1. CNMe adsorbed on hydroxylated α-Al2O3(0001), with 15.3 bridging OH per nm², coverage 0.73 × 10¹⁴ cm⁻², molecular state: rev-vdW-DF2//r²SCAN+rVV10 (remark: not checked against measurements) adsorbate binding energy Eb (more negative = stronger binding) -0.37 eV